DFT (LDA) predicts that Cd2SeSO8 in Pm (remark: doubtful: it includes the strain energy of another functional's geometry) has an energy of mixing from CdSO4 and CdSeO4 in the Pmn21 structure of 2.274 meV/atom.